a-InGaZnO (In:Ga:Zn = 2:3:1), In atom (neighbours O at 2.10, 2.12, 2.13, 2.25 and 2.27 Å; nearest metal Ga at 3.09 Å; 4.74 Å from the defect) at an O vacancy (charge +1; the missing O was bonded to 1 In, 1 Ga and 1 Zn; nearest metals In at 1.9 Å, Zn at 2.3 Å, Ga at 2.6 Å, In at 3.0 Å and In at 3.2 Å)
functional: HSE06 on r2SCAN geometries
remark: a learned potential made the glass; this form is never the stable one in HSE06
net s spin on the atom (in its PAW sphere): 0.003 electrons
net p spin on the atom (in its PAW sphere): 0.001 electrons
net d spin on the atom (in its PAW sphere): 0.000 electrons

low-density a-InGaZnO4 (ρ = 5.24 g/cm³), In atom (neighbours O at 2.07, 2.11, 2.22, 2.22 and 2.29 Å; nearest metal Ga at 2.79 Å; 5.17 Å from the defect) at an O vacancy (charge +1; the missing O was bonded to 1 In, 1 Ga and 1 Zn; nearest metals Ga at 1.6 Å, Zn at 2.4 Å, In at 3.3 Å, Zn at 3.3 Å and Zn at 3.4 Å)
functional: LAK on r2SCAN geometries
remark: a learned potential made the glass; this form is never the stable one in HSE06
net s spin on the atom (in its PAW sphere): 0.002 electrons
net p spin on the atom (in its PAW sphere): 0.001 electrons
net d spin on the atom (in its PAW sphere): 0.000 electrons

amorphous indium gallium oxide with an atomic In:Ga ratio of 1:1, Ga atom (neighbours O at 1.82, 1.84, 1.86 and 1.89 Å; nearest metal Ga at 2.82 Å; 2.3 Å from the defect) at interstitial H (charge 0; as H on metal; nearest metals In at 1.9 Å, Ga at 2.3 Å, In at 2.5 Å, Ga at 2.9 Å and In at 3.1 Å)
functional: HSE06 on r2SCAN geometries
remark: a learned potential made the glass; the structure isn't a minimum in HSE06; this form is never the stable one in HSE06
net s spin on the atom (in its PAW sphere): -0.003 electrons
net p spin on the atom (in its PAW sphere): -0.006 electrons
net d spin on the atom (in its PAW sphere): 0.000 electrons

a-InGaZnO (In:Ga:Zn = 2:1:2), O atom (neighbours Zn at 2.05 Å (which has 4 O), In at 2.16 Å (5 O), In at 2.28 Å (5 O), In at 2.38 Å (5 O); 2.35 Å from the defect) with the most spin in its sphere at interstitial H (charge 0; as H on metal; nearest metals Zn at 1.7 Å, In at 2.0 Å, Zn at 3.1 Å, In at 3.2 Å and Ga at 3.3 Å)
functional: DFT (r2SCAN)
remark: a learned potential made the glass; the structure isn't a minimum in HSE06; this form is never the stable one in HSE06
net s spin on the atom (in its PAW sphere): 0.004 electrons
net p spin on the atom (in its PAW sphere): 0.177 electrons

amorphous In-Ga-Zn oxide (In:Ga:Zn = 3:2:1), Ga atom (neighbours O at 1.84, 1.84 and 1.88 Å; nearest metal Ga at 3.03 Å; 1.98 Å from the defect) with the most spin in its sphere at an O vacancy (charge +1; the missing O was bonded to 2 In, 1 Ga and 1 Zn; nearest metals Ga at 2.0 Å, Zn at 2.5 Å, In at 2.7 Å, In at 3.1 Å and In at 3.6 Å)
functional: DFT (r2SCAN)
remark: a learned potential made the glass; it may ionize in a larger cell; this form is never the stable one in HSE06
net s spin on the atom (in its PAW sphere): 0.102 electrons
net p spin on the atom (in its PAW sphere): 0.097 electrons
net d spin on the atom (in its PAW sphere): 0.007 electrons

amorphous In-Ga-Zn oxide (In:Ga:Zn = 5:1:6), In atom (neighbours O at 2.16, 2.17, 2.18, 2.20 and 2.31 Å; nearest metal Ga at 2.97 Å; 2.13 Å from the defect) at an O vacancy (charge +1; the missing O was bonded to 1 In, 1 Ga and 2 Zn; nearest metals Ga at 1.6 Å, In at 2.1 Å, Zn at 2.2 Å, Zn at 2.9 Å and Zn at 2.9 Å)
functional: DFT (r2SCAN)
remark: a learned potential made the glass; it may ionize in a larger cell; this form is never the stable one in HSE06
net s spin on the atom (in its PAW sphere): 0.044 electrons
net p spin on the atom (in its PAW sphere): 0.040 electrons
net d spin on the atom (in its PAW sphere): 0.013 electrons

amorphous In-Ga-Zn oxide (In:Ga:Zn = 1:3:2), O atom (neighbours Zn at 1.99 Å (which has 4 O), Ga at 2.06 Å (5 O), In at 2.22 Å (5 O), In at 2.39 Å (4 O); 3.49 Å from the defect) at an O vacancy holding one H (charge 0; as H on metal; the missing O was bonded to 1 In, 1 Ga and 1 Zn; nearest metals Zn at 1.9 Å, In at 2.2 Å, Ga at 2.9 Å, Zn at 3.3 Å and Zn at 3.7 Å)
functional: DFT (r2SCAN)
remark: a learned potential made the glass; this form is never the stable one in HSE06
net s spin on the atom (in its PAW sphere): 0.005 electrons
net p spin on the atom (in its PAW sphere): 0.056 electrons

a-InGaZnO (In:Ga:Zn = 4:1:1), In atom (neighbours O at 2.07, 2.12, 2.13, 2.13 and 2.32 Å; nearest metal Zn at 3.10 Å; 4.06 Å from the defect) at an O vacancy (charge +1; the missing O was bonded to 2 In and 1 Ga; nearest metals In at 1.9 Å, In at 2.0 Å, Ga at 2.8 Å, In at 3.2 Å and In at 4.0 Å)
functional: HSE06 on r2SCAN geometries
remark: a learned potential made the glass; it may ionize in a larger cell; this form is never the stable one in HSE06
net s spin on the atom (in its PAW sphere): 0.004 electrons
net p spin on the atom (in its PAW sphere): 0.002 electrons
net d spin on the atom (in its PAW sphere): 0.001 electrons